Calculated properties

r²SCAN+D4 gives C1 Cl3 I6 (Cm) a total magnetic moment per atom of 0.00 μB/atom.
rev-vdW-DF2 gives Ba2 Br3 Se1 (P-1) a total magnetic moment per atom of 0.00 μB/atom.
r²SCAN+rVV10 predicts that C2 K1 La1 O6 (R-3) has a total magnetic moment per atom of 0.00 μB/atom.
DFT (r2SCAN) gives O25 Pb7 Si6 Th3 (P1) a total magnetic moment per atom of 0.00 μB/atom.
DFT (r2SCAN) gives Ti7S12 (P-1) a total magnetic moment per atom of 0.00 μB/atom.
DFT (r2SCAN) predicts that Cl6 Na3 W1 (P-31c) has a total magnetic moment per atom of 0.00 μB/atom.
DFT (PBE) predicts that orthorhombic sodium tantalate (Pnma) has a total magnetic moment per atom of 0.00 μB/atom.
r²SCAN+rVV10 gives Br4 Cr1 Tl2 (Cmce) (remark: the magnetic order is undecided) a total magnetic moment per atom of 0.57 μB/atom.